Relaxed structures from a DFT study of Al(N(CH3)2)(iPr-amd) adsorbed on Al/Cu-terminated θ-CuAl2(101)

They can include metastable forms and reference structures, such as a clean host or a free molecule. Learned potentials proposed many of the starting structures, and made any amorphous part.

A slab (Al65C10Cu32H23N3), relaxed in rev-vdW-DF2 with the first 40 atoms held:
133
Lattice="14.366 0 0 -5.9777 13.0633 0 0 0 25" pbc="T T F"
Al 4.841 0.175 6
Al 9.481 1.808 6
Al -0.245 3.441 6
Al 4.395 5.074 6
Al 9.035 6.707 6
Al -0.691 8.339 6
Al 3.949 9.972 6
Al 8.589 11.605 6
Cu 0.677 1.055 6.348
Cu 5.317 2.688 6.348
Cu 9.958 4.321 6.348
Cu 0.232 5.954 6.348
Cu 4.872 7.587 6.348
Cu 9.512 9.22 6.348
Cu -0.214 10.852 6.348
Cu 4.426 12.485 6.348
Al 12.49 0.901 6.696
Al 2.764 2.534 6.696
Al 7.404 4.167 6.696
Al -2.322 5.8 6.696
Al 2.318 7.433 6.696
Al 6.958 9.066 6.696
Al -2.768 10.699 6.696
Al 1.872 12.332 6.696
Al 7.045 1.556 7.896
Al 11.685 3.189 7.896
Al 1.959 4.822 7.896
Al 6.599 6.455 7.896
Al -3.127 8.088 7.896
Al 1.513 9.721 7.896
Al 6.153 11.353 7.896
Al -3.573 12.986 7.896
Cu 4.492 1.402 8.244
Cu 9.132 3.035 8.244
Cu -0.594 4.668 8.244
Cu 4.046 6.301 8.244
Cu 8.686 7.934 8.244
Cu -1.04 9.567 8.244
Cu 3.6 11.2 8.244
Cu 8.24 12.833 8.244
Al 10.038 0.643 8.583
Al 0.313 2.265 8.6
Al 4.963 3.92 8.572
Al 9.587 5.538 8.589
Al -0.142 7.179 8.585
Al 4.506 8.816 8.581
Al 9.122 10.438 8.58
Al -0.588 12.075 8.593
Al 2.752 2.529 9.735
Al 2.303 7.407 9.742
Al -2.795 10.623 9.716
Al 12.461 0.842 9.769
Al 7.389 4.117 9.761
Al -2.343 5.747 9.762
Al 6.934 9.013 9.767
Al 1.859 12.278 9.763
Cu 8.279 1.723 10.143
Cu -1.46 3.361 10.142
Cu 3.188 5.018 10.121
Cu 7.822 6.622 10.141
Cu -1.902 8.251 10.143
Cu 3.638 0.115 10.186
Cu 2.746 9.892 10.156
Cu 7.372 11.522 10.151
Al 5.735 1.531 10.507
Al 10.357 3.148 10.502
Al 0.625 4.825 10.48
Al 5.269 6.428 10.514
Al 9.913 8.036 10.503
Al 0.201 9.662 10.5
Al 4.825 11.32 10.509
Al -4.914 12.928 10.515
Al 9.966 0.585 11.65
Al 0.248 2.239 11.586
Al 4.869 3.854 11.62
Al 9.499 5.468 11.65
Al 9.055 10.349 11.634
Al -0.636 11.987 11.604
Al -0.219 7.127 11.654
Al 4.432 8.742 11.655
Cu -3.185 11.699 11.939
Cu 7.438 0.343 12.034
Cu 12.084 1.974 12.038
Cu 2.34 3.676 11.986
Cu 6.976 5.244 12.033
Cu -2.75 6.861 12.035
Cu 1.902 8.506 12.047
Cu 6.53 10.139 12.045
Al 2.763 1.241 12.273
Al 7.426 2.855 12.334
Al 11.999 4.466 12.333
Al 2.314 6.123 12.327
Al 6.97 7.751 12.336
Al -2.781 9.344 12.35
Al 1.862 11.009 12.352
Al 6.483 12.636 12.357
H 5.084 1.511 14.23
N 2.958 1.328 14.253
Al 2.68 3.292 14.269
H 0.922 0.794 14.579
H -0.218 5.365 14.556
H -1.493 12.929 14.572
H 5.701 4.307 14.696
C 4.299 0.94 14.751
H -3.893 12.521 14.794
H -0.626 2.819 14.867
H 4.733 6.609 14.886
C 1.923 0.537 14.96
N 3.851 4.142 15.534
H 6.393 6.445 15.494
C 5.229 4.627 15.643
C -0.175 5.468 15.652
C 5.348 6.154 15.678
H 4.376 1.137 15.834
N 1.684 3.856 15.827
H 0.486 6.318 15.882
H 1.954 0.745 16.043
C -0.598 3 15.954
H -1.188 5.712 16.008
H 12.74 3.226 16.273
C 0.331 4.166 16.282
C 2.799 4.44 16.308
H -0.273 2.078 16.455
H 5.047 6.583 16.645
H 5.95 2.856 16.688
H 7.069 4.24 16.721
C 6.009 3.95 16.775
H 2.582 6.363 17.218
H 0.346 4.29 17.381
C 2.813 5.328 17.515
H 5.633 4.236 17.769
H 3.794 5.326 18.001
H 2.053 5.011 18.241

A slab (Al65C10Cu32H23N3), relaxed in rev-vdW-DF2 with the first 40 atoms held:
133
Lattice="14.366 0 0 -5.9777 13.0633 0 0 0 25" pbc="T T F"
Al 4.841 0.175 6
Al 9.481 1.808 6
Al -0.245 3.441 6
Al 4.395 5.074 6
Al 9.035 6.707 6
Al -0.691 8.339 6
Al 3.949 9.972 6
Al 8.589 11.605 6
Cu 0.677 1.055 6.348
Cu 5.317 2.688 6.348
Cu 9.958 4.321 6.348
Cu 0.232 5.954 6.348
Cu 4.872 7.587 6.348
Cu 9.512 9.22 6.348
Cu -0.214 10.852 6.348
Cu 4.426 12.485 6.348
Al 12.49 0.901 6.696
Al 2.764 2.534 6.696
Al 7.404 4.167 6.696
Al -2.322 5.8 6.696
Al 2.318 7.433 6.696
Al 6.958 9.066 6.696
Al -2.768 10.699 6.696
Al 1.872 12.332 6.696
Al 7.045 1.556 7.896
Al 11.685 3.189 7.896
Al 1.959 4.822 7.896
Al 6.599 6.455 7.896
Al -3.127 8.088 7.896
Al 1.513 9.721 7.896
Al 6.153 11.353 7.896
Al -3.573 12.986 7.896
Cu 4.492 1.402 8.244
Cu 9.132 3.035 8.244
Cu -0.594 4.668 8.244
Cu 4.046 6.301 8.244
Cu 8.686 7.934 8.244
Cu -1.04 9.567 8.244
Cu 3.6 11.2 8.244
Cu 8.24 12.833 8.244
Al 10.038 0.651 8.581
Al 0.288 2.273 8.58
Al 4.945 3.91 8.592
Al 9.592 5.542 8.583
Al -0.133 7.163 8.601
Al 4.517 8.818 8.573
Al 9.141 10.437 8.589
Al -0.588 12.078 8.585
Al 2.737 2.458 9.715
Al 2.306 7.427 9.736
Al 1.858 12.305 9.743
Al 12.466 0.848 9.768
Al 7.391 4.114 9.763
Al -2.35 5.741 9.769
Al 6.943 9.016 9.762
Al -2.789 10.645 9.762
Cu 3.63 0.086 10.143
Cu 7.833 6.622 10.143
Cu -1.905 8.259 10.142
Cu 2.741 9.916 10.122
Cu 7.376 11.521 10.142
Cu 8.278 1.727 10.156
Cu -1.462 3.357 10.151
Cu 3.193 5.012 10.185
Al 5.732 1.497 10.5
Al 10.357 3.155 10.509
Al 0.619 4.764 10.515
Al 5.29 6.43 10.507
Al 9.911 8.046 10.502
Al 0.179 9.723 10.48
Al 4.823 11.326 10.515
Al -4.9 12.934 10.503
Al 0.221 2.185 11.633
Al 4.896 3.823 11.604
Al 9.521 5.484 11.65
Al -0.196 7.136 11.587
Al 4.423 8.753 11.621
Al 9.964 0.578 11.654
Al 9.053 10.367 11.65
Al -0.666 12.025 11.656
Cu 2.348 3.534 11.938
Cu 7.434 0.341 12.048
Cu 12.062 1.974 12.045
Cu 6.993 5.242 12.034
Cu -2.727 6.872 12.038
Cu 1.894 8.574 11.988
Cu 6.529 10.143 12.034
Cu -3.196 11.759 12.035
Al 2.751 1.18 12.349
Al 2.326 6.14 12.273
Al 6.981 7.754 12.334
Al -2.813 9.365 12.333
Al 1.865 11.021 12.328
Al 6.521 12.649 12.339
Al 7.394 2.845 12.352
Al 12.016 4.472 12.356
H 4.648 6.43 14.23
N 2.524 6.224 14.253
Al 2.226 8.185 14.271
H 4.065 4.779 14.572
H 0.494 5.664 14.577
H -0.701 10.212 14.573
H 5.234 9.229 14.71
H 1.673 4.343 14.794
C 3.868 5.85 14.751
H -1.077 7.659 14.873
H 4.232 11.512 14.883
C 1.497 5.421 14.958
N 3.386 9.037 15.545
H 5.886 11.384 15.517
C 4.755 9.544 15.656
C -0.657 10.311 15.669
C 4.844 11.073 15.686
H 3.942 6.048 15.834
N 1.222 8.722 15.833
H -0.006 11.167 15.902
H 1.525 5.629 16.042
C -1.05 7.837 15.961
H -1.672 10.541 16.028
H -2.08 8.048 16.282
C -0.134 9.012 16.292
C 2.33 9.312 16.324
H -0.714 6.916 16.457
H 4.52 11.499 16.646
H 5.506 7.788 16.708
H 6.602 9.19 16.732
C 5.547 8.884 16.789
H 2.045 11.205 17.278
H -0.119 9.131 17.392
C 2.333 10.177 17.547
H 5.169 9.168 17.783
H 3.323 10.211 18.011
H 1.606 9.809 18.283

A slab (Al65C10Cu32H23N3), relaxed in rev-vdW-DF2 with the first 40 atoms held:
133
Lattice="14.366 0 0 -5.9777 13.0633 0 0 0 25" pbc="T T F"
Al 4.841 0.175 6
Al 9.481 1.808 6
Al -0.245 3.441 6
Al 4.395 5.074 6
Al 9.035 6.707 6
Al -0.691 8.339 6
Al 3.949 9.972 6
Al 8.589 11.605 6
Cu 0.677 1.055 6.348
Cu 5.317 2.688 6.348
Cu 9.958 4.321 6.348
Cu 0.232 5.954 6.348
Cu 4.872 7.587 6.348
Cu 9.512 9.22 6.348
Cu -0.214 10.852 6.348
Cu 4.426 12.485 6.348
Al 12.49 0.901 6.696
Al 2.764 2.534 6.696
Al 7.404 4.167 6.696
Al -2.322 5.8 6.696
Al 2.318 7.433 6.696
Al 6.958 9.066 6.696
Al -2.768 10.699 6.696
Al 1.872 12.332 6.696
Al 7.045 1.556 7.896
Al 11.685 3.189 7.896
Al 1.959 4.822 7.896
Al 6.599 6.455 7.896
Al -3.127 8.088 7.896
Al 1.513 9.721 7.896
Al 6.153 11.353 7.896
Al -3.573 12.986 7.896
Cu 4.492 1.402 8.244
Cu 9.132 3.035 8.244
Cu -0.594 4.668 8.244
Cu 4.046 6.301 8.244
Cu 8.686 7.934 8.244
Cu -1.04 9.567 8.244
Cu 3.6 11.2 8.244
Cu 8.24 12.833 8.244
Al 10.038 0.643 8.582
Al 0.316 2.265 8.603
Al 4.961 3.92 8.573
Al 9.586 5.538 8.587
Al -0.14 7.18 8.585
Al 4.505 8.815 8.582
Al 9.122 10.438 8.579
Al -0.588 12.075 8.592
Al 2.754 2.53 9.742
Al 2.304 7.404 9.748
Al -2.795 10.623 9.714
Al 12.461 0.843 9.768
Al 7.388 4.116 9.758
Al -2.343 5.749 9.757
Al 6.934 9.013 9.767
Al 1.858 12.277 9.762
Cu 8.279 1.721 10.141
Cu -1.457 3.362 10.144
Cu 3.186 5.017 10.127
Cu 7.821 6.623 10.14
Cu -1.901 8.25 10.144
Cu 3.637 0.116 10.187
Cu 2.746 9.891 10.156
Cu 7.372 11.522 10.151
Al 5.735 1.531 10.506
Al 10.355 3.146 10.498
Al 0.629 4.823 10.485
Al 5.268 6.428 10.515
Al 9.912 8.037 10.502
Al 0.201 9.658 10.5
Al 4.825 11.319 10.509
Al -4.914 12.929 10.514
Al 9.966 0.585 11.649
Al 0.252 2.237 11.587
Al 4.871 3.854 11.621
Al 9.497 5.468 11.647
Al 9.054 10.35 11.633
Al -0.636 11.985 11.599
Al -0.223 7.123 11.662
Al 4.432 8.742 11.655
Cu -3.186 11.698 11.937
Cu 7.438 0.342 12.033
Cu 12.083 1.974 12.035
Cu 2.346 3.676 12.005
Cu 6.977 5.243 12.029
Cu -2.753 6.862 12.034
Cu 1.902 8.505 12.049
Cu 6.53 10.14 12.045
Al 2.764 1.24 12.276
Al 7.431 2.854 12.329
Al 11.989 4.469 12.318
Al 2.305 6.121 12.343
Al 6.968 7.751 12.336
Al -2.782 9.345 12.348
Al 1.861 11.009 12.351
Al 6.484 12.638 12.355
H 5.104 1.389 14.229
N 2.972 1.315 14.253
Al 2.761 3.289 14.283
H 0.909 0.912 14.608
H 5.808 4.278 14.642
H -1.557 12.841 14.579
H -0.33 4.932 14.741
H -4 12.553 14.748
C 4.29 0.861 14.752
H -0.578 3.17 14.841
H 4.84 6.562 14.949
C 1.898 0.572 14.955
C -0.541 4.101 15.431
N 3.993 4.071 15.543
H 6.52 6.389 15.499
C 5.372 4.559 15.618
C 5.483 6.084 15.705
H 4.378 1.059 15.835
N 1.83 3.823 15.892
H -1.537 4.258 15.869
H 1.969 0.735 16.043
C 2.976 4.339 16.373
C 0.525 4.009 16.518
H 6.146 2.752 16.559
H 7.256 4.142 16.603
C 6.201 3.843 16.689
H 5.209 6.477 16.695
H 0.107 1.924 16.977
H 0.527 4.967 17.07
H 2.727 6.179 17.433
C 0.207 2.882 17.508
C 3.044 5.144 17.637
H 5.866 4.084 17.709
H -0.742 3.082 18.027
H 4.06 5.172 18.04
H 0.998 2.772 18.264
H 2.369 4.732 18.397

A slab (Al65C10Cu32H23N3), relaxed in rev-vdW-DF2 with the first 40 atoms held:
133
Lattice="14.366 0 0 -5.9777 13.0633 0 0 0 25" pbc="T T F"
Al 4.841 0.175 6
Al 9.481 1.808 6
Al -0.245 3.441 6
Al 4.395 5.074 6
Al 9.035 6.707 6
Al -0.691 8.339 6
Al 3.949 9.972 6
Al 8.589 11.605 6
Cu 0.677 1.055 6.348
Cu 5.317 2.688 6.348
Cu 9.958 4.321 6.348
Cu 0.232 5.954 6.348
Cu 4.872 7.587 6.348
Cu 9.512 9.22 6.348
Cu -0.214 10.852 6.348
Cu 4.426 12.485 6.348
Al 12.49 0.901 6.696
Al 2.764 2.534 6.696
Al 7.404 4.167 6.696
Al -2.322 5.8 6.696
Al 2.318 7.433 6.696
Al 6.958 9.066 6.696
Al -2.768 10.699 6.696
Al 1.872 12.332 6.696
Al 7.045 1.556 7.896
Al 11.685 3.189 7.896
Al 1.959 4.822 7.896
Al 6.599 6.455 7.896
Al -3.127 8.088 7.896
Al 1.513 9.721 7.896
Al 6.153 11.353 7.896
Al -3.573 12.986 7.896
Cu 4.492 1.402 8.244
Cu 9.132 3.035 8.244
Cu -0.594 4.668 8.244
Cu 4.046 6.301 8.244
Cu 8.686 7.934 8.244
Cu -1.04 9.567 8.244
Cu 3.6 11.2 8.244
Cu 8.24 12.833 8.244
Al 10.043 0.632 8.602
Al 0.324 2.287 8.572
Al 4.947 3.905 8.589
Al 9.584 5.546 8.584
Al -0.134 7.183 8.581
Al 4.481 8.804 8.581
Al 9.138 10.442 8.592
Al -0.577 12.073 8.582
Al 12.483 0.895 9.738
Al -2.336 5.773 9.744
Al 6.931 8.99 9.716
Al 2.749 2.486 9.757
Al 7.384 4.114 9.76
Al 2.294 7.379 9.771
Al -2.782 10.645 9.763
Al 1.845 12.274 9.773
Cu 3.641 0.089 10.139
Cu 8.269 1.726 10.141
Cu -1.448 3.386 10.124
Cu 3.183 4.99 10.142
Cu 7.824 6.617 10.143
Cu -1.895 8.259 10.156
Cu 2.731 9.89 10.152
Cu 7.386 11.546 10.188
Al 5.719 1.513 10.502
Al 10.355 3.188 10.477
Al 0.632 4.796 10.514
Al 5.271 6.403 10.502
Al 9.925 8.028 10.501
Al 0.184 9.687 10.51
Al 4.81 11.296 10.512
Al -4.881 12.964 10.507
Al 9.974 0.611 11.589
Al 0.238 2.223 11.63
Al 4.413 8.717 11.634
Al 9.09 10.356 11.604
Al 4.86 3.833 11.65
Al 9.5 5.488 11.656
Al -0.209 7.109 11.654
Al -0.65 12.017 11.65
Cu 6.54 10.066 11.938
Cu 7.447 0.343 12.046
Cu 12.088 2.042 11.986
Cu 2.338 3.613 12.034
Cu 6.973 5.228 12.033
Cu -2.74 6.871 12.046
Cu 1.889 8.506 12.046
Cu -3.178 11.774 12.033
Al 2.802 1.224 12.322
Al 7.367 2.835 12.325
Al 12.012 4.484 12.33
Al 2.325 6.117 12.346
Al 6.941 7.711 12.349
Al 6.488 12.663 12.279
Al -2.781 9.376 12.351
Al 1.842 11.004 12.359
H -5.588 12.91 14.223
Al 12.304 1.64 14.28
N 6.652 12.748 14.263
H 0.184 4.433 14.506
H 8.164 11.274 14.586
H 4.611 12.238 14.605
H 9.137 1.651 14.758
H 5.759 10.884 14.8
C 7.991 12.352 14.755
H 1.285 2.15 14.946
H 9.344 4.146 14.96
C 5.613 11.965 14.973
N 10.954 2.073 15.575
H 7.825 3.479 15.59
C 0.046 4.566 15.591
C 9.497 2.102 15.703
H -0.856 5.178 15.746
N 13.107 2.484 15.828
C 8.912 3.518 15.754
H 8.079 12.56 15.835
C 1.175 2.355 16.023
H 0.914 5.126 15.972
H 5.659 12.163 16.058
C 11.874 2.679 16.338
H 2.078 2.891 16.347
C -0.069 3.201 16.279
H 1.125 1.396 16.559
H 9.375 0.192 16.747
H 9.084 4.011 16.722
H 7.88 1.158 16.795
C 8.978 1.213 16.838
H 11.56 4.564 17.3
H -0.148 3.365 17.37
C 11.607 3.497 17.566
H 9.257 1.602 17.829
H 10.66 3.217 18.033
H 12.416 3.373 18.297
